Calculated properties

formula & symmetry & theory & result \\
\hline
Mn6RuIr & P4/m & r2SCAN meta-GGA & 11 component of the elastic stiffness tensor in Voigt notation 274 GPa; 12 component of the elastic stiffness tensor in Voigt notation 26.0 GPa; 13 component of the elastic stiffness tensor in Voigt notation 101 GPa; 33 component of the elastic stiffness tensor in Voigt notation 183 GPa; 44 component of the elastic stiffness tensor in Voigt notation 119 GPa; 66 component of the elastic stiffness tensor in Voigt notation 38.8 GPa \\
Ca2MgN (calcium magnesium nitride) & R-3m, #166 & r2SCAN meta-GGA & 11 component of the elastic stiffness tensor in Voigt notation 88.2 GPa; 12 component of the elastic stiffness tensor in Voigt notation 25.7 GPa; 13 component of the elastic stiffness tensor in Voigt notation 9.9 GPa; 33 component of the elastic stiffness tensor in Voigt notation 67.1 GPa; 44 component of the elastic stiffness tensor in Voigt notation 7.7 GPa; 14 component of the elastic stiffness tensor in Voigt notation 4.3 GPa \\